When In3O4 (indium oxide) (Fd-3m, no. 227) is calculated with PBE, the V/N is 15 Å^3/atom.
We ran WC on a two-dimensional structure of VSnSe4 (vanadium tin selenide) (remark: doubtful) and found that its spin polarisation in the vicinity of the Fermi level is 56.01 % and its largest local magnetic moment (spin contribution) is 1.091 μ_B.
We ran PBE on Zn2SSe (P3m1) (+1.5% uniaxial strain along [11-20], other dimensions held) (remark: without LO-TO splitting) and found that its ω_max(Γ) is 280 cm-1.
We ran LDA on MgPbSSe (R3m, no. 160) (biaxial ε∥ = -1.6%, (11-20) plane) and found that its hole eff. mass (directional harmonic avg.) is 0.254 m_0, its strain energy is 4.397 meV/atom and its avg. in-plane stress (+ = tension) is -1.997 GPa.